Simulation summary

transition-state theory on HSE06-D3(BJ)//r2SCAN+rVV10 gives the reaction N-H* + MoO2(acac)2 → N-MoO2(acac)* + Hacac (MoO2(acac)2 = bis(acetylacetonato)dioxomolybdenum) at a full inhibitor layer of acetylacetone (enol) (bound by Hacac + NH2* → C5H7O2* + NH3; 3.4 per nm²) on amorphous Si3N4 surface with 4.3 NH2 nm⁻² and 4.3 NH nm⁻² (10 Pa gas pressure, 1.16 nm² cell) (remark: not checked against measurements; crowded by its periodic images; from a constrained structure, not a true saddle; its edge-sharing tetrahedra may be unusually reactive; one patch of a glass that a learned potential made; the final products' energy is unknown; the slab has a lower form; with estimated vibrations) a log10 of net reaction events per site per second at 150 °C, disregarding competing reactions of -49.1, a log10 of net reaction events per site per second at 250 °C, disregarding competing reactions of -40.3 and a log10 of net reaction events per site per second at 350 °C, disregarding competing reactions of -34.3. transition-state theory on rev-vdW-DF2//r2SCAN+rVV10 predicts that the reaction Hf(OtBu)4 → Hf(OtBu)3* + OtBu* (Hf(OtBu)4 = tetrakis(tert-butoxo)hafnium) at a full inhibitor layer of butanethiol (bound by BuSH → C4H9S* + ½ H2; 5.7 per nm²) on pristine Ru(0001) (10 Pa gas pressure, 1.57 nm² cell) (remark: not checked against measurements; a surface atom is drawn up, over an unknown barrier; from a constrained structure, not a true saddle; the final products' energy is unknown; with estimated vibrations) has a log10 of net reaction events per site per second at 150 °C, disregarding competing reactions of -113.8, a log10 of net reaction events per site per second at 250 °C, disregarding competing reactions of -93.1 and a log10 of net reaction events per site per second at 350 °C, disregarding competing reactions of -79.0. transition-state theory on ωB97M-V//r2SCAN+rVV10 gives the reaction O-H* + Ir(acac)3 → O-Ir(acac)2* + Hacac (Ir(acac)3 = tris(acetylacetonato)iridium) at a full inhibitor layer of (dimethylamino)trimethylsilane (bound by SiMe3(NMe2) + H* → SiC3H9* + C2H7N; 2.8 per nm²), less one molecule per cell, on non-crystalline SiO2 with 4.1 surface OH groups per square nanometer (10 Pa gas pressure, 1.45 nm² cell) (remark: not checked against measurements; from a constrained structure, not a true saddle; one patch of a glass that a learned potential made; the slab has a lower form; the top may be a constrained point on the way into the layer; with estimated vibrations) a log10 of net reaction events per site per second at 150 °C, disregarding competing reactions of -15.6, a log10 of net reaction events per site per second at 250 °C, disregarding competing reactions of -13.5 and a log10 of net reaction events per site per second at 350 °C, disregarding competing reactions of -12.1. transition-state theory on rev-vdW-DF2//r2SCAN+rVV10 predicts that the reaction O-H* + HfCp2Cl2 → O-Hf(C5H5)2Cl* + HCl (HfCp2Cl2 = dichlorobis(cyclopentadienyl)hafnium) on amorphous HfO2 with 6.7 OH per nm² (1.19 nm² cell, gas at 10 Pa) (remark: this method missed its lab check on sticking probabilities; one patch of a glass that a learned potential made) has a log10 of net reaction events per site per second at 150 °C, disregarding competing reactions of 3.3, a log10 of net reaction events per site per second at 250 °C, disregarding competing reactions of 2.8, a log10 of net reaction events per site per second at 350 °C, disregarding competing reactions of 2.3 and a log10 of net reaction events per site per second at 450 °C, disregarding competing reactions of 2.0. transition-state theory on rev-vdW-DF2//r2SCAN+rVV10 predicts that the reaction [C2H3O2]* + MoF6 → F* + [C2H3O2]MoF5* at a full inhibitor layer of acetic acid (bound by AcOH + OH* → C2H3O2* + H2O; 5.4 per nm²) on non-crystalline Al2O3 with 7.2 surface OH groups per square nanometer (10 Pa gas pressure, 1.11 nm² cell) (remark: not checked against measurements; from a constrained structure, not a true saddle; one patch of a glass that a learned potential made; other bonds change too; the constraint may raise the top; the product can fall back, so it assumes a further step that takes 1 s; the reference layer relaxed to a lower form; the slab has a lower form; with estimated vibrations) has a log10 of net reaction events per site per second at 250 °C, disregarding competing reactions of -28.6, a log10 of net reaction events per site per second at 400 °C, disregarding competing reactions of -25.4 and a log10 of net reaction events per site per second at 550 °C, disregarding competing reactions of -23.4. transition-state theory on optB88-vdW//r2SCAN+rVV10 predicts that the reaction C4H12NSi* + H2 → C4H13NSi + H* at a full inhibitor layer of bis(dimethylamino)dimethylsilane (bound by SiMe2(NMe2)2 → SiC4H12N* + C2H6N*; 1.3 per nm²) on pristine W(110) (10 Pa gas pressure, 1.48 nm² cell) (remark: r2SCAN+rVV10 missed its lab check on layers' densities and losses; the adsorbed product is no minimum; the loss may only thin the layer; the products lie above the transition state; the saddle covers only an earlier part of the step; the saddle may be that of another motion) has a log10 of net reaction events per site per second at 150 °C, disregarding competing reactions of -9.5, a log10 of net reaction events per site per second at 250 °C, disregarding competing reactions of -4.5, a log10 of net reaction events per site per second at 350 °C, disregarding competing reactions of -2.3 and a log10 of net reaction events per site per second at 450 °C, disregarding competing reactions of -0.7.